Computed values

Crystal & Space group & System & Method & Volume [Å³ per atom] \\
\hline
AuSn2Sb & R-3m & +3% biaxial strain in the (0001) plane & DFT (PBEsol) & 25.4 \\
C₄GeSi₄Sn & I4̄, No. 82 & uniaxial [001] strain of -0.75% & vdW-DF2 & 14.0 \\
GaRhSr & P4/nmm, No. 129 & - & DFT-LDA & 22.2 \\
CNTi₂ & Pmmn, No. 59 & - & r2SCAN+SOC & 9.8 \\